crystal  space group  system  method  remark  result
decomposition of adsorbed SiHF3 to adsorbed SiF3 and adsorbed H on the silicon-terminated (10-11) face of hexagonal MoSi2  -  -  harmonic transition-state theory on r2SCAN+rVV10//rev-vdW-DF2  the same calculation in rev-vdW-DF2 missed its lab check on barriers; the saddle is mainly another motion than the bond's breaking  lg(k_fwd/s⁻¹) at 200 °C 7.4; lg(k_fwd/s⁻¹) at 300 °C 8.1; lg(k_fwd/s⁻¹) at 400 °C 8.6; base-10 logarithm of the per-site reverse rate constant in s⁻¹ at 300 °C and unit coverages 1.3; log10 of the fraction of gas-phase collisions with the surface that lead to reaction at 300 °C -5.0
columbium  Im-3m  isolated 3.05 nm thick (110) slab, thickness 13 ML, temperature 300 K, current direction [001]  PBEsol + non-self-consistent spin-orbit coupling on rescaled r2SCAN geometries  not checked against measurements  Sharvin conductance per unit width 68.1 G₀/nm; ballistic electrical conductance divided by cross-section area 1.75 ×10¹⁵ S/m²; conductance per unit cross section relative to bulk in the ballistic limit 0.884; bulk-normalized conductivity (CRTA, same τ as bulk) 0.805
SiC* → C* + Si* on Rh(111)  -  -  non-spin-polarized r2SCAN+rVV10//rev-vdW-DF2 in VASP  the same calculation in rev-vdW-DF2 missed its lab check; these minima needn't be the lowest  forward reaction barrier relative to the local minimum directly before the TS 0.219 eV; reverse Ea from the product-side minimum next to the TS 0.530 eV
O at an interstitial site in amorphous Ga-Zn oxide (Ga:Zn = 5:1 at. ratio)  -  at a site where it rests at charge 0 as a peroxide ion, with O bonded to Ga at 1.89 Å, and O bonded to Ga at 1.93 Å, Ga at 1.96 Å  r²SCAN  a learned potential made the glass; not checked against measurements, and a related check on crystals missed; the RPA puts such levels lower in energy; one site in one model  charge-state transition level (-2/0) under the CBM 1.09 eV
amorphous form of Ga2O3  -  11 non-hydroxyl O atoms (those within 4 Å of the defect) at interstitial H (charge -1; as a hydroxyl; nearest metals Ga at 2.4 Å, Ga at 2.6 Å, Ga at 2.7 Å, Ga at 2.8 Å and Ga at 2.9 Å)  r²SCAN  not checked against measurements; a learned potential made the glass; metals trap two of the electrons, and in HSE06 such forms are almost never as stable as charge +1; includes a lasting rearrangement of the glass; without the cell's charged background, about 0.2 eV higher per unit of positive charge  average initial-state O 1s BE shift vs. the same atoms in the defect-free cell 0.01 eV
gas-phase ligand substitution of NbI5 with SiH3N(CH3)2, giving Nb(N(CH3)2)I4 and releasing SiH3I  -  -  transition-state theory with Eckart tunneling on r2SCAN-D4//ωB97X-D3(BJ)  not checked against measurements  log10 of the bimolecular rate constant in cm³/(molecule·s) at 100 °C (high-pressure limit) -25.8; log10 of the bimolecular rate constant in cm³/(molecule·s) at 200 °C (high-pressure limit) -23.9; log10 of the bimolecular rate constant in cm³/(molecule·s) at 300 °C (high-pressure limit) -22.6; log10 of the bimolecular rate constant in cm³/(molecule·s) at 400 °C (high-pressure limit) -21.7
α-cristobalite SiO2(101) with 2.4 OSiMe3 and 2.4 OH per nm²  -  C atom (in CHF2; bonded to H and 2 F, and to C of the surface) of reacted CF2 (turned into CHF2 (with H from the slab, on C)), coverage 0.61 per nm²  r2SCAN ΔSCF on r2SCAN+rVV10 geometries  not checked against measurements; one of several forms of this termination; other products may be lower  shift in C 1s core ionisation energy relative to carbon attached to 2 F in CF2 gas -3.29 eV; ΔBE_initial(C 1s) vs. C bonded to 2 F in CF2(g) -1.07 eV; screening term in ΔEB(C 1s) relative to C bound to 2 F in CF2(g) -2.22 eV
SiI3N(CH3)2(ads) on TiSi(210) (Si-term., b < c < a)  -  -  detailed balance with unit sticking on optB88-vdW//rev-vdW-DF2  the same calculation in rev-vdW-DF2 missed its lab check on binding energies  log10 of the desorption rate constant in s⁻¹ at 200 °C 3.2; log10 of the desorption rate constant in s⁻¹ at 300 °C 5.8; log10 of the desorption rate constant in s⁻¹ at 400 °C 7.6